Computed values

MACE-MPA-0 (machine-learned potential) predicts that neutral antisite gallium on the arsenic sublattice ($\mathrm{Ga_{As}}$) (site 2 of 4) in GaAl$_2$As$_2$Sb [P1] (48-atom host supercell, chemical potentials taken from the elemental phases) has a defect formation enthalpy ΔH$_f$ of 1.62 eV.

r²SCAN gives the PbHg$_4$Se$_5$(1 0 0) surface [Imm2] (t$_{film}$ = 4.4 Å) a specific surface energy of 0.16 J m⁻².